Calculated properties

Within HSE06, Sr2AgAuO4 (#12) (+1% biaxial strain in the (100) plane) is found to have a calculated electronic band gap of 1.95 eV.
Within DD-r2SCANH, ZrGeO4 (#65) (-2.25% uniaxial strain along [100], other dimensions held) is found to have a calculated electronic band gap of 3.97 eV.
Within PBEsol, Sc3AlN4 (#139) (+1% biaxial strain in the (001) plane) is found to have a calculated electronic band gap of 0.28 eV.
Sn2GeSiO8 (#12) was studied in LDA, where its calculated electronic band gap equals 1.32 eV.